Task: estimate the DFT (r2SCAN) result for amorphous Ti0.7Al0.3O1.85 on Si3Ge (remark: a learned potential made the glass; this method failed its lab check).
Answer: dielectric film density 3.023 g cm⁻³ and optical permittivity of the dielectric 3.773

Task: estimate the DFT (r2SCAN) result for an amorphous Al2O3 gate dielectric on Ge7Sn (remark: a learned potential made the glass; this method failed its lab check).
Answer: dielectric film density 3.015 g cm⁻³ and optical permittivity of the dielectric 2.713

Q: What does DFT (r2SCAN) give for an amorphous Al0.9Ta0.1O1.6 gate dielectric on InP (remark: a learned potential made the glass; this method failed its lab check)?
A: The dielectric film density is 3.754 g cm⁻³ and the optical permittivity of the dielectric is 2.881.

Q: What does DFT (r2SCAN) give for an amorphous NbO1.82N0.45 gate dielectric on monolayer MoSe2 (remark: a learned potential made the glass; this method failed its lab check)?
A: The dielectric film density is 4.174 g cm⁻³ and the optical permittivity of the dielectric is 5.049.